Computed values

[a learned potential, which relaxed it where DFT didn't] orthorhombic NiGe2P3 (Imm2): V (MLIP-relaxed) = 18.24 Å3/atom, energy of formation from structural optimisation using only a machine-learning force field = -0.166 eV per atom, ML-potential energy above competing phases at the potential's own optimised structure = 58 meV per atom
[r²SCAN] orthorhombic SrCaPt (Pnma): average volume per atom = 28.4 Å3/atom
[HSE06] K2PdBr6 (R-3): calculated energy gap = 1.40 eV
[HSE06] rhombohedral RbNbS2 (R3m): calculated energy gap = 1.13 eV